DFT results

PBEsol on HSE06 geometries predicts that substitutional Re in c-Si (charge +1, spin 1, about Td symmetry, nucleus: Si with 4 Si at 2.35 to 2.36 Å, 4.54 Å from the atom with the most spin, mean of 12 alike) (remark: another electronic state than HSE06's; not a gapped ground state in this method) has a ∫(ρ↑ − ρ↓) dV over the atom's Voronoi cell of 0.007 electrons.

r2SCAN on HSE06 geometries gives a vacancy of Si next to interstitial H in 4H-SiC [P63mc] (4H polytype, charge -2, spin 1/2, on the quasi-cubic site of Si, about C1 symmetry, nucleus: C with 4 Si at 1.87 to 1.90 Å, 2.91 Å from the atom with the most spin) a ∫(ρ↑ − ρ↓) dV over the atom's Voronoi cell of 0.040 electrons.